Computed values

| Compound | Symmetry | Case | Functional | Result | experiment |
|---|---|---|---|---|---|
| NdNi2GeC | Cmcm, orthorhombic | - | PBE | a 3.882 Å; length of lattice vector b 11.03 Å; c 6.884 Å | - |
| B1 lanthanum arsenide | - | +1% uniaxial deformation along [111] | PBEsol | a 6.118 Å; volumetric mass density 6.204 g/cc; average nearest-neighbor distance 3.059 Å; smallest first-neighbour distance of lanthanum 3.059 Å; maximum distance from La to its first-shell neighbors 3.059 Å; mean transverse strain ε_trans -0.320 % | unstrained LaAs (NaCl type (B1), Fm-3m): a = 6.13 Å |
| Mg2AgCd | Fm-3m, cubic | -1% uniaxial deformation along [111] | PBEsol | a 6.691 Å; volumetric mass density 5.962 g/cc; average nearest-neighbor distance 2.873 Å; smallest first-neighbour distance of cadmium 2.878 Å; maximum distance from Cd to its first-shell neighbors 2.904 Å; mean transverse strain ε_trans 0.188 % | - |
| Sc2AlGaO6 | R3, rhombohedral | (0001) plane strained biaxially by +2.4% | PBEsol | a 5.240 Å; c 13.21 Å; volumetric mass density 4.483 g/cc; average nearest-neighbor distance 1.963 Å; smallest first-neighbour distance of gallium 1.959 Å; maximum distance from Ga to its first-shell neighbors 2.111 Å | - |
| WSeTe | P63mc, hexagonal | (0001) plane strained biaxially by +1.5% | PBE+D3(BJ) | a 3.438 Å; c 13.16 Å; volumetric mass density 9.627 g/cc; average nearest-neighbor distance 2.612 Å; smallest first-neighbour distance of tungsten 2.556 Å; maximum distance from W to its first-shell neighbors 2.724 Å | - |
| Hf2Ta3C5 | R-3m, rhombohedral | -0.5% uniaxial deformation along [1-100] | PBEsol | a 3.176 Å; c 39.12 Å; volumetric mass density 13.95 g/cc; average nearest-neighbor distance 2.240 Å; smallest first-neighbour distance of carbon 2.223 Å; maximum distance from C to its first-shell neighbors 2.298 Å | - |
| NbMoS4 | P-6m2, hexagonal | - | PBE+D3(BJ) | a 3.223 Å; c 11.95 Å; volumetric mass density 4.898 g/cc; average nearest-neighbor distance 2.432 Å; smallest first-neighbour distance of molybdenum 2.414 Å; maximum distance from Mo to its first-shell neighbors 2.414 Å | - |
| RbFe4SbO7 | P63mc, hexagonal | - | PBE+U | a 6.299 Å; c 10.46 Å | - |